Calculated properties

Q: What does HISS give for low-density amorphous InGaZnO₄ (4.75 g/cm³) with one O atom replaced by F (O site with Ga–O = 1.83 Å and In–O = 2.10, 2.21 Å before defect formation) (remark: a learned potential made the glass; not checked against measurements; one site in one model)?
A: The Fermi level, counted upwards from the conduction band minimum, at which the ion takes two electrons and parts into a neutral O vacancy and a distant ion (charge +1) is 0.04 eV.

Task: estimate the HSE06 result for substitutional Cl on the O site in amorphous In-Zn-O (In:Zn = 1:5) (at the oxygen site bound to zinc at 1.98 and 2.01 Å and to indium at 2.16 and 2.23 Å prior to defect formation) (remark: a learned potential made the glass; not checked against measurements; one site in one model; may include the glass's own relaxation).
Answer: Fermi level, counted upwards from the conduction band minimum, at which the ion takes two electrons and parts into a neutral O vacancy and a distant ion (charge +1) 0.90 eV

Task: estimate the HISS result for a single F-for-O substitution in an amorphous oxide with cation composition In:Ga:Zn = 1:1:4 (at an O site with original bond lengths of 1.87, 1.92 and 1.93 Å (Zn–O) and 2.24 Å (In–O)) (remark: a learned potential made the glass; not checked against measurements; one site in one model).
Answer: Fermi level, counted upwards from the conduction band minimum, at which the ion takes two electrons and parts into a neutral O vacancy and a distant ion (charge +1) -0.09 eV

Task: estimate the r2SCAN result for F on O's site in amorphous In-Ga-Zn oxide (In:Ga:Zn = 5:1:3) (at an O site originally bonded to Zn at 2.10 Å, In at 2.10 Å, In at 2.12 Å, In at 2.33 Å) (remark: a learned potential made the glass; not checked against measurements; one site in one model).
Answer: Fermi level, counted upwards from the conduction band minimum, at which the ion takes two electrons and parts into a neutral O vacancy and a distant ion (charge +1) 0.99 eV

Task: estimate the r2SCAN result for a single F-for-O substitution in an amorphous oxide with cation composition In:Ga:Zn = 1:4:1 (at an O site with original bond lengths of 1.81 and 1.87 Å (Ga–O) and 1.94 Å (Zn–O)) (remark: a learned potential made the glass; not checked against measurements; one site in one model).
Answer: Fermi level, counted upwards from the conduction band minimum, at which the ion takes two electrons and parts into a neutral O vacancy and a distant ion (charge +1) 0.49 eV

Task: estimate the HISS result for substitutional Cl on the O site in amorphous Ga-Zn-O (Ga:Zn = 1:2) (on O site, pre-defect bond distances 1.92 Å to Ga and 1.96/1.99/2.09 Å to Zn) (remark: a learned potential made the glass; not checked against measurements; one site in one model; includes a lasting rearrangement of the glass).
Answer: Fermi level, counted upwards from the conduction band minimum, at which the ion takes two electrons and parts into a neutral O vacancy and a distant ion (charge +1) -0.14 eV

Task: estimate the HISS result for substitutional F on the O site in amorphous In-Ga-O (In:Ga = 1:2) (O site, originally CN = 4 with r(O–Ga) = 1.88, 1.94, 2.03, 2.07 Å) (remark: a learned potential made the glass; not checked against measurements; one site in one model).
Answer: Fermi level, counted upwards from the conduction band minimum, at which the ion takes two electrons and parts into a neutral O vacancy and a distant ion (charge +1) 0.05 eV

Task: estimate the DD-PBE0 result for F on O's site in amorphous In-Ga-Zn oxide (In:Ga:Zn = 2:3:1) (at an O site originally bonded to Ga at 1.85 Å, Ga at 2.02 Å, In at 2.09 Å) (remark: a learned potential made the glass; not checked against measurements; one site in one model).
Answer: Fermi level, counted upwards from the conduction band minimum, at which the ion takes two electrons and parts into a neutral O vacancy and a distant ion (charge +1) 0.08 eV